clean Ru(0001) surface, band of the antisymmetric N-C stretch of CH3 bonded to N (mixed with the rock of CH3 bonded to N; one mode per cell) at the reacting site before the step NMe2* → NMe* + CH3* (earlier: NMe2 is adsorbed alone), cell area 1.0 nm² / GGA-PBEsol (remark: not checked against measurements) / absolute IR intensity A per cell (E-field perpendicular to the surface): 0.1 km/mol
diffusion of the interstitial C along the (103)[010] symmetric tilt grain boundary in C11b WSi2 / r²SCAN (remark: not checked against measurements) / migration energy barrier in the [010] direction: 2.24 eV / migration energy barrier in the [-301] direction: 3.17 eV / lowest-direction migration energy relative to bulk: 1.36 eV / migration barrier in the easiest direction minus the bulk's, plus the segregation energy: -1.38 eV
monoclinic ZrO2 (P21/c), Ga on Zr's site, net spin 1 μB at charge 0 and 0 μB at charge -1 / r²SCAN (remark: the same atoms are lower as another defect; from an extrapolated curve; such values missed their lab check) / Franck–Condon shift d_FC in charge state 0, from the geometry of charge state -1: 0.78 eV / electron–phonon coupling strength (Huang–Rhys factor) in charge state 0, from the geometry of charge state -1: 24
interstitial B near the interface of amorphous Al2O3 on amorphous InGaZn4O7, 1.2 Å into the amorphous InGaZn4O7 from interface 1, bonded to 3 O at charge +3, bonded to 3 O at charge +1 / r²SCAN (remark: one site in one model; one charge is only metastable; the glass itself may hold the carrier; includes a wider rearrangement of the stack; not converged with the cell's size; its depth differs with its charge; the same calculation in HSE06 missed its lab check) / ε(+3/+1) − E_VBM, a-InGaZn4O7: 2.28 eV
interstitial Ir in amorphous HfAl2O5, in charge state +1, mean value across supercells / r²SCAN (remark: a learned potential made the glass) / Bader net charge q_B of Ir at the initial site of the migration path: 0.44 e / total magnetic moment in the initial state of migration: 0.0 μB / nearest-neighbour distance of Ir in the initial state of migration: 2.04 Å / network deformation energy of the glass in the initial configuration of the diffusion hop: 2.04 eV
polar Pca2₁ HfO2 with cation-site fractions of 6.25% La and 6.25% Nb, ε_xx = ε_yy = +2% referred to the polar phase's (001) plane, this phase's own lowest-energy orientation, one SQS realization, Hf28La2Nb2O64 / r2SCAN+rVV10 / average Bader charge per La atom: 2.15 e / average Bader charge per Hf atom: 2.73 e / average Bader charge per Nb atom: 2.87 e / average Bader charge per O atom: -1.35 e
[Cd(C6H6O7)(H2O)3] (solvent: water), distorted octahedral, singlet, ligand bound by 1 alcohol OH and 2 carboxyl O, protonated at carboxyl O and coordinated alcohol O; ligand, in any protonation state: citrate / B3LYP-D4/C-PCM with no outer waters / d(O–H) of the most positively charged hydrogen: 0.972 Å / zero-point vibrational energy: 527.3 kJ/mol / Cd coordination number: 6
gaseous W(CO)4, name: tetracarbonyltungsten / ωB97M-V//ωB97X-D3(BJ) / adiabatic electron affinity: 1.85 eV
reaction Ru(Me-amd)2(CO)* → Ru(Me-amd)2* + CO* on Al/Ru-terminated RuAl(110), Me-amd: N,N'-dimethylacetamidinate / harmonic transition-state theory on optB88-vdW//rev-vdW-DF2 (remark: the same calculation in rev-vdW-DF2 missed its lab check on barriers; the saddle has no imaginary mode on a rigid slab; the barrier may be too low, as DFT didn't follow the whole path) / log10 k_fwd (s⁻¹) at 200 °C: 12.5 / log10 k_fwd (s⁻¹) at 300 °C: 12.7 / log10 k_fwd (s⁻¹) at 400 °C: 12.8 / 300 °C reverse rate constant per site at unit coverages, log10(k/s⁻¹): 4.9
decomposition of MoBr4* to MoBr3* + Br* over silicon-terminated tetragonal MoSi2(112) with preadsorbed chlorine (8.1 atoms/nm²), surface cell area 1.24 nm² / harmonic transition-state theory on optB88-vdW//rev-vdW-DF2 (remark: the same calculation in rev-vdW-DF2 missed its lab check on clean surfaces' barriers; the surface itself rearranges; the layer has a lower arrangement that the search missed; the saddle has no imaginary mode on a rigid slab; the layer rearranges into a higher form than its reference, and a lower one may exist; may include a further rebuilding of the surface; may be too fast, as any rise to the separated fragments isn't counted) / log10 k_fwd (s⁻¹) at 200 °C: -5.6 / log10 k_fwd (s⁻¹) at 300 °C: -2.9 / log10 k_fwd (s⁻¹) at 400 °C: -0.9
surface obtained by adsorbing 3.1 HBr per nm² on the bare (111) face of bixbyite-structured Y2O3, 1.94 nm² surface cell / HSE06//r2SCAN+rVV10 (remark: a rebuilt layer, which a real surface needn't reach) / vacuum level shift relative to the unmodified surface, referenced to the electrostatic potential deep in the slab: 0.45 eV
Al (Fm-3m), randomly placed Ar atoms on Al sites, 5.8 per 100 lattice sites, atoms at rest, averaged over directions / PBEsol + Kubo-Greenwood (remark: the lattice partly rebuilt itself on relaxing; a cell changed shape, which a film might not allow) / ρ_res: 33.2 micro-ohm cm / residual resistivity per unit defect concentration: 5.8 μΩ cm per % of sites
interstitial hydrogen in amorphous indium tin oxide (In:Sn = 9:1), N = 153 atoms, sample 4 / HSE06 (relaxed in HSE06) (remark: a learned potential made the glass; not checked against measurements; the RPA puts such levels lower in energy) / depth of the (+1/-1) level below the conduction band edge with each charge state at its most stable site and only the hydride counted at -1: -1.31 eV / CTL (+1/-1) depth from the CBM, most stable site at each charge: -1.12 eV
a shorted capacitor of polar (Pca21) Hf0.5Zr0.5O2 (001) between Si-ended CoSi2(001) electrodes, 8 cation planes thick, ordered alloy, fluorite-type CoSi2 strained to fit the film, abrupt single-domain model, polarization counted from cubic fluorite, with 1/2 O added for each outermost cation at its top interface, polarized away from the top interface / RPBE on r2SCAN+rVV10 geometries (remark: not checked against measurements; the electrode is strained by up to 5.1%; includes any change in the interface's reconstruction) / O insertion energy at the stoichiometric interface (μ_O from O2 at 0 K, no correction applied): -3.31 eV per O added
hydroxylated α-cristobalite SiO2(101) (single silanols, 4.9 OH/nm²), reaction O-SiH(NMe2)2* + H2O → O-Si(NMe2)2(OH)* + H2 (co-reactant's ligand exchange; following O-H* + SiH(NMe2)3 → O-SiH(NMe2)2* + HNMe2; the grafted Si is bonded to one O of the surface), 1.63 nm² supercell / rev-vdW-DF2//r2SCAN+rVV10 (remark: r2SCAN+rVV10 missed its lab check on barriers; a higher saddle may lie on the way) / ΔE‡ relative to the adsorbed reactants: 1.63 eV / E(TS) − E(separated reactants): 0.99 eV / E_a,rev (from adsorbed products): 1.52 eV
amorphous In-Ga-Zn-O (In:Ga:Zn = 5:1:3), O atom (bonded to 2 In and 2 Zn; 3.24 Å from the defect) at an O vacancy holding one H (charge +1; as H on metal; the missing O was bonded to 1 In, 1 Ga and 1 Zn; nearest metals Ga at 1.7 Å, Zn at 1.8 Å, In at 2.3 Å, Zn at 3.4 Å and In at 3.5 Å) / r²SCAN (remark: such values missed their lab check; a learned potential made the glass) / oxygen-17 quadrupolar coupling C_Q: 3.92 MHz / η_Q: 0.22
the reaction SiH3N(CH3)2* → SiH2N(CH3)2* + H* on Si-terminated CoSi2(111) precovered with 2.7 Me-amd per nm², 1.49 nm² cell, Me-amd: N,N'-dimethylacetamidinate / rev-vdW-DF2 (remark: this method missed its lab check on clean surfaces' barriers; an adsorbed state may be short-lived; the layer has a lower arrangement that the search missed) / forward barrier E_a,fwd, referenced to the adsorbed reactant: 0.68 eV
monoclinic InGaZnO4 (P2/m, monoclinic), defect pair of a N atom occupying an O lattice site and the Zn vacancy, ordered-cation cell, O site, neighbours 2 Ga + 2 Zn, d_avg = 2.03 Å, M = 0 μB (q = -1), M = 1 μB (q = -2), metastable at q = -1 / HSE06 + one-dimensional multiphonon theory (remark: one charge is never the lowest (negative U); a lower electronic state was found; near or past the s-wave limit, so it only shows fast capture; such values missed their lab check badly, and real capture can be far faster) / σ_p(T = 300 K) for direct multiphonon capture of a hole at a defect of charge -2: 1.6e-13 cm² / σ_p(T = 150 K) for direct multiphonon capture of a hole at a defect of charge -2: 3.4e-13 cm² / σ_p(T = 450 K) for direct multiphonon capture of a hole at a defect of charge -2: 9.8e-14 cm² / hole capture coefficient C_p at 300 K by direct multiphonon capture, initial charge state -2: 1.3e-06 cm³/s / E_a of the hole-capture cross-section σ_p(T) around 300 K (initial charge state q = -2): -0.03 eV
cubic SiC (F-43m, cubic), tantalum on the silicon sublattice at the Si-core Lomer dislocation, Burgers vector 1/2⟨110⟩, line along ⟨110⟩, glide plane (001), core structure: 5/7 ring, one defect per 12.3 Å of line / r²SCAN (remark: this method missed its lab check in Si; the crystal between the cell's cores is strongly sheared) / defect–dislocation interaction energy at defect charge q = +1, with attraction counted as positive: 1.47 eV
transition state of the gas-phase ligand exchange Ru(CH3)Cp(CO)2 + AlCl3 → Ru(CH3)Cl(CO)2 + AlCpCl2, S = 0 pathway, step 1 of 2 / ωB97X-D3(BJ) / distance between the Ru and C atoms whose bond is broken in the reaction: 2.35 Å / MBO of the Ru–C bond that breaks in the reaction: 1.07 / distance between the Al and Cl atoms whose bond is broken in the reaction: 2.13 Å / MBO of the Al–Cl bond that breaks in the reaction: 0.99 / Ru–Cl distance (bond formed in the reaction): 3.00 Å / Mayer bond order of the new Ru–Cl bond made by the reaction: 0.18
amorphous GaZnO_x (Ga/Zn = 2/1), Zn atom (neighbours O at 2.07, 2.08, 2.08 and 2.20 Å; H at 1.83 Å; nearest metal Zn at 3.10 Å; 1.72 Å from the defect) at an O vacancy holding one H (charge 0; as H on metal; the missing O was bonded to 2 Ga and 1 Zn; nearest metals Zn at 1.7 Å, Ga at 2.1 Å, Ga at 2.5 Å, Ga at 3.0 Å and Ga at 3.2 Å) / HSE06 on r2SCAN geometries (remark: a learned potential made the glass; it may ionize in a larger cell; this form is never the stable one in HSE06) / atomic s spin population ρ_s in the PAW sphere: 0.021 electrons / α minus β p-electron population in the atom's PAW sphere: 0.012 electrons / local d spin magnetization in the PAW sphere: 0.004 electrons
Ge_2O≡Ge• dangling bond with added OH, near the GeO2/Ge(001) interface, 0.8 Å from interface 1 on the Ge side / r²SCAN (remark: one site in one model; the site was built around H, so may be tight; a lower structure may be missing; the passivant also bonds to other atoms; its depth differs with its charge; not checked against measurements) / E_b (positive if bound) relative to an isolated OH radical at fixed charge 0: 3.87 eV / E_b(OH) relative to the isolated OH radical, E_b > 0 if bound, E_F = E_V of Ge: 3.87 eV / OH binding energy vs. the free radical, positive when bound, E_F at Ge mid-gap: 3.79 eV / E_b relative to an isolated OH radical (positive if bound), E_F at the conduction-band minimum of Ge: 3.66 eV
amorphous GaZnO_x (Ga/Zn = 1/2), O atom (bonded to 1 Ga and 2 Zn; 3.56 Å from the defect) at interstitial H (charge +1; as a hydroxyl; nearest metals Zn at 2.3 Å, Zn at 2.5 Å, Ga at 2.6 Å, Zn at 2.8 Å and Zn at 2.9 Å) / r²SCAN (remark: such values missed their lab check; a learned potential made the glass) / oxygen-17 quadrupolar coupling C_Q: 4.72 MHz / η_Q: 0.67
amorphous In-Ga-Zn-O (In:Ga:Zn = 2:3:1), O atom (bonded to 2 In, 1 Ga and 1 Zn; 3.70 Å from the defect) at interstitial H (charge +1; as a hydroxyl; nearest metals Ga at 2.5 Å, In at 2.6 Å, In at 2.6 Å, In at 2.8 Å and Zn at 3.2 Å) / LAK on r2SCAN geometries (remark: such values missed their lab check; a learned potential made the glass; includes a lasting rearrangement of the glass) / oxygen-17 quadrupolar coupling C_Q: 1.84 MHz
F-terminated Si(100)-(2×1) (one F per dimer atom), recoil ejection of SiF from the surface, kick 50° from the outward normal at a random open azimuth to the group SiF as a whole, which has 3 Si-Si bonds to the surface and whose Si lies 1.51 Å below the highest atom, 1.18 nm² cell at 0 K, one trajectory after a recoil of 7.925 eV, the departing fragment being the kicked atoms with any ligands that hung on them, less any that have broken away / r2SCAN molecular dynamics (remark: may be off, as the trajectory didn't conserve energy well) / magnetization inside the outgoing fragment's atomic spheres at 15.67 fs: 0.00 μB / magnetization inside the outgoing fragment's atomic spheres at 31.3 fs: 0.00 μB / magnetization inside the outgoing fragment's atomic spheres at 60.36 fs: 0.00 μB / magnetization inside the outgoing fragment's atomic spheres at 96.18 fs: 0.00 μB / magnetization inside the outgoing fragment's atomic spheres at 148.48 fs: 0.00 μB / magnetization inside the outgoing fragment's atomic spheres at 194.25 fs: 0.00 μB
aqueous-phase hydrolysis of the Si-O linkage by water in the Si(OH)2F-OSi(OH)3 cluster representing SiO2, cluster-continuum, 1 added explicit waters, pure H2O, addition–elimination via an adduct / ωB97M-V/C-PCM//B3LYP-D4 (remark: this method missed its lab check; in ωB97M-V/SMD it lies below a neighboring minimum, so is no barrier from that side) / free energy of the third transition state (Si-O bond breaking) with respect to the isolated reactants at 25 °C: 49.4 kJ/mol
cubic Cu (Fm-3m, cubic), (100) cleavage through a layer of substitutional Ti on Cu sites, 1 Ti per 4 primitive in-plane unit cells (planar density 3.92 × 10¹⁴ cm⁻²), electrically neutral cell, fracture plane between layers initially 1.79 Å apart / r2SCAN+rVV10 on r2SCAN geometries (remark: the same calculation in r2SCAN missed its lab check) / change in relaxed ideal work of fracture per Ti atom (energy at the new surface minus that in the bulk, negative if embrittling): 0.02 eV / relative change in relaxed cleavage energy compared with the pristine crystal: 0.3 %
[Hf(C4H4O5)(H2O)5]²⁺(aq), dodecahedral, singlet, ligand bound by 1 alcohol O and 2 carboxyl O, protonated at carboxyl O; ligand, in any protonation state: L-malate / B3LYP-D4/C-PCM with no outer waters / harmonic wavenumber of the highest-frequency mode: 3821 cm^-1
splitting of surface-bound Si3H8 into surface-bound SiH3SiHSiH3 and H on the Co/Si-terminated (100) face of CoSi already carrying 3.4 CO adsorbates per square nanometer, surface cell area 1.17 nm² / r2SCAN+rVV10//rev-vdW-DF2 (remark: the same calculation in rev-vdW-DF2 missed its lab check on clean surfaces' barriers; it may split as it lands; the barrier may be too low, as DFT didn't follow the whole path; the slab's lower magnetic state isn't used) / forward barrier E_a,fwd, referenced to the adsorbed reactant: 0.19 eV
osmium adatom on iridium (111) / transition-state theory on PBEsol with r2SCAN+rVV10's prefactor (remark: the same calculation in r2SCAN+rVV10 missed its lab check on barriers; functionals disagree on its spin) / hopping rate per path in the easiest direction at 25 °C: 350 s⁻¹ / hopping rate per path in the easiest direction at 100 °C: 33000 s⁻¹ / hopping rate per path in the easiest direction at 250 °C: 5.8e+06 s⁻¹ / hopping rate per path in the easiest direction at 400 °C: 1e+08 s⁻¹
bare diamond(100), with symmetric dimers (2×1), surface C atom (bonded to 3 C, and to C of the adsorbate; level with the adsorbate-free surface's top heavy atom) beside reacted acetic acid (split into C2H3O2 (on C) and H (on C)), coverage 0.99 per nm² / r2SCAN on r2SCAN+rVV10 geometries (remark: other products may be lower) / C Bader charge (ground state): 0.02 e / Bader charge on core-ionised C, counting the hole's positive charge: -0.98 e
uncovered (110) surface of SnO2 with the rutile structure, ordered monolayer of the phosphonic acid C2H7O3P (R-PO(OH)2 → RPO3H* + H*, R = ethyl, H* on a surface anion), 4.66 molecules per square nanometre, with 2 in the computational cell / rev-vdW-DF2 (remark: this kind of calculation missed its lab check; sensitive to the slab's thickness; such changes were mostly too negative; not every molecule is bonded to the surface) / vacuum level shift ΔE_vac on coating, excluding band bending: -2.02 eV